{"formula": "VRu3B", "sg": "Pm-3m", "xc": "RPA@r²SCAN", "formation energy [eV per atom]": -0.06}
{"formula": "LiCuS", "sg": "F-43m", "xc": "RPA@r²SCAN", "formation energy [eV per atom]": -0.94}
{"formula": "Ca3Mg4Ag2La3", "sg": "Imm2", "xc": "PET-OMAD-S (machine-learned potential)", "formation energy [eV per atom]": -0.15}
{"formula": "AuInSn", "sg": "F-43m", "xc": "HSE", "remark": "doubtful: it includes the strain energy of another functional's geometry", "formation energy [eV per atom]": -0.18}
{"formula": "Al7P2As3Bi2", "sg": "R3m", "xc": "HSE", "formation energy [eV per atom]": -0.40}
{"formula": "LaInSiGe", "sg": "P3m1", "xc": "DFT-LDA", "formation energy [eV per atom]": -0.47}
{"formula": "Be3CdSe2Te2", "sg": "C2", "xc": "DFT-LDA", "remark": "doubtful: it includes the strain energy of another functional's geometry", "formation energy [eV per atom]": -0.49}
{"formula": "CsGeSb", "sg": "P3m1", "xc": "GGA-PBEsol", "formation energy [eV per atom]": -0.26}
{"formula": "ordered Hf0.75Zr0.25O2", "sg": "I-42m", "xc": "MS0", "formation energy [eV per atom]": -3.70}
{"formula": "LiSeO3F", "sg": "C2/m", "xc": "DFT-LDA", "remark": "doubtful: it includes the strain energy of another functional's geometry", "formation energy [eV per atom]": -1.45}
{"formula": "SrMgZnGa2", "sg": "I-4m2", "xc": "WC", "formation energy [eV per atom]": -0.40}
{"formula": "PbSn3Se4", "sg": "Cmmm", "xc": "r²SCAN", "formation energy [eV per atom]": -0.47}